K2NiP in P-6m2 was studied in r²SCAN+rVV10, where its ħω_p (max) equals 5.92 eV and its ratio of the highest to the intermediate plasma energy ħω_p equals 8.9.
Within r²SCAN+rVV10, Y3Ge3Br2 in C2/m is found to have a ħω_p (max) of 2.72 eV and a ratio of the highest to the intermediate plasma energy ħω_p of 1.4.
Within r²SCAN+rVV10, Ca2Pd2In in C2/c is found to have a ħω_p (max) of 3.54 eV and a ratio of the highest to the intermediate plasma energy ħω_p of 1.4.
Within r²SCAN+rVV10, Ba2Mo3As3 in P-6m2 is found to have a ħω_p (max) of 2.74 eV and a ratio of the highest to the intermediate plasma energy ħω_p of 2.9.